Simulation summary

Cu2 La1 O4 Y1 in P-3m1, no. 164
functional: r2SCAN shifted to the HSE06 gap
ordinary refractive index at 589 nm: 2.19
RI at 589 nm (along c): 2.03

Fe3 Na1 O12 V3 in P1, no. 1
functional: r2SCAN+U shifted to the HSE06 gap
index of refraction at 29° to the a-axis for a wavelength of 589 nm: 2.18
refractive index n at 45° from [010] (λ = 589 nm): 2.26
refractive index n at 47° from [010] (λ = 589 nm): 2.34

Cl6 K1 Pb2 Rb1 in Amm2, no. 38
functional: r2SCAN shifted to the HSE06 gap + SOC
refractive index n along [100] at λ = 589 nm: 2.12
refractive index n along [010] at λ = 589 nm: 2.02
RI at 589 nm (along c): 2.03

Cu2 Na2 Np1 Se4 in C2/m, no. 12
functional: r2SCAN shifted to the HSE06 gap
index of refraction at 589 nm for light polarized perpendicular to the ab-plane: 2.75
refractive index n along [010] at λ = 589 nm: 3.06
refractive index n along [100] at λ = 589 nm: 3.66

KMnPO4·H2O in Pmn2_1, no. 31
functional: r2SCAN+U shifted to the HSE06 gap
refractive index n along [100] at λ = 589 nm: 1.62
refractive index n along [010] at λ = 589 nm: 1.61
RI at 589 nm (along c): 1.63

Ti2Pt2AlSb in I-42d
functional: r2SCAN shifted to the HSE06 gap
ordinary refractive index at 589 nm: 5.65
RI at 589 nm (along c): 5.52

Ce1 Na2 Se4 U1 in P2/m, no. 10
functional: r2SCAN+rVV10 shifted to the HSE06 gap
index of refraction at 3° to the a-axis for a wavelength of 589 nm: 2.04
refractive index n at 3° from [010] (λ = 589 nm): 2.23
index of refraction at 589 nm for light polarized perpendicular to the ab-plane: 2.35

Cl1 H1 I1 K1 in Pm, no. 6
functional: r2SCAN+rVV10 shifted to the HSE06 gap
index of refraction at 34° to the a-axis for a wavelength of 589 nm: 1.59
refractive index n along [010] at λ = 589 nm: 1.60
RI at 589 nm (44° from the c axis): 1.80

K3LaTe2O9 in P63/mmc
functional: r2SCAN shifted to the HSE06 gap
ordinary refractive index at 589 nm: 1.76
RI at 589 nm (along c): 1.80

Br5 Cu1 Rb1 Y1 in C2/c, no. 15
functional: r2SCAN+rVV10 shifted to the HSE06 gap
RI at 589 nm (25° from the c axis): 1.84
index of refraction at 46° to the a-axis for a wavelength of 589 nm: 1.89
refractive index n along [010] at λ = 589 nm: 1.90

Ce1 Cl4 F2 Rb2 in C2/m, no. 12
functional: r2SCAN+rVV10 shifted to the HSE06 gap
RI at 589 nm (48° from the c axis): 1.66
index of refraction at 38° to the a-axis for a wavelength of 589 nm: 1.78
refractive index n along [010] at λ = 589 nm: 1.81

Bi2 Fe1 Ga1 O6 in Cm, no. 8
functional: r2SCAN+U shifted to the HSE06 gap
index of refraction at 29° to the a-axis for a wavelength of 589 nm: 2.29
refractive index n along [010] at λ = 589 nm: 2.43
RI at 589 nm (33° from the c axis): 2.43

Ba1 Br5 Li1 Rb2 in Cmc2_1, no. 36
functional: r2SCAN+rVV10 shifted to the HSE06 gap
refractive index n along [100] at λ = 589 nm: 1.73
refractive index n along [010] at λ = 589 nm: 1.73
RI at 589 nm (along c): 1.71

Ca2HfMoO6 in P21/c
functional: r2SCAN+U shifted to the HSE06 gap
RI at 589 nm (along c): 2.26
index of refraction for 589 nm light polarized perpendicular to the bc-plane: 2.24
refractive index n along [010] at λ = 589 nm: 2.27

As2 Na1 O8 Ta1 in C2/m, no. 12
functional: r2SCAN shifted to the HSE06 gap
refractive index n along [010] at λ = 589 nm: 1.81
index of refraction at 6° to the a-axis for a wavelength of 589 nm: 1.82
refractive index at 589 nm nearly normal to the ab plane: 1.85

C8H5F in P2_1, no. 4
functional: r2SCAN+rVV10 shifted to the HSE06 gap
index of refraction at 13° to the a-axis for a wavelength of 589 nm: 1.60
refractive index n along [010] at λ = 589 nm: 1.94
RI at 589 nm (21° from the c axis): 2.04